DFT results

Within r2SCAN+rVV10, tetragonal Tl6W2TeO18 (P42/mnm, No. 136) is found to have a bulk modulus B0 of 153 GPa.

Within derived from a search for surface states (r2SCAN), monoclinic CuAlTeS (Cc, No. 9) (remark: may differ on a face or cut of like energy) is found to have a semilocal Eg(surface)/Eg(bulk) of 68 %.

tetragonal Mn4Ir5Pd3 (P4mm, No. 99) was studied in r2SCAN, where its formation energy per atom equals -0.3 eV/atom.

orthorhombic tin sesquioxide (Iba2, No. 45) was studied in r2SCAN+rVV10, where its crystal density equals 6.27 g/cc, its formation energy with respect to competing phases equals 45 meV atom⁻¹ and its crystal binding energy relative to isolated atoms equals 4.81 eV/atom.